DFT results

a-InGaZnO4 at a low density of 5.53 g/cm³, Ga atom (neighbours O at 1.82, 1.83 and 1.85 Å; H at 1.63 Å; nearest metal Zn at 3.10 Å; 1.63 Å from the defect) at an O vacancy holding one H (charge +1; as H on metal; the missing O was bonded to 1 Ga and 2 Zn; nearest metals Zn at 2.1 Å, Ga at 2.2 Å, Zn at 2.5 Å, Zn at 3.3 Å and Ga at 3.8 Å) | HSE06 on r2SCAN geometries (remark: such values missed their lab check; a learned potential made the glass; includes a lasting rearrangement of the glass) | ⁷¹Ga quadrupolar coupling constant C_Q 9.8 MHz | η (EFG) 0.70